First-principles data

Crystal, System, Method, Remark, Shortest bond length Rh-Rh [Å], Longest bond length Rh-Rh [Å], Bond length Rh-C (to the adsorbate) [Å]
pristine rhodium (111) substrate, "surface Rh atom (bonded to 9 Rh, and to C of the adsorbate; 0.1 Å above the adsorbate-free surface's top heavy atom; one of 3 alike) beside reacted Co(CO)3(NO) (split into C2CoNO3 (on Rh) and CO (on Rh)), surface concentration Γ = 1.01 nm⁻²", r2SCAN+rVV10, other products may be lower, 2.64, 2.74, 2.06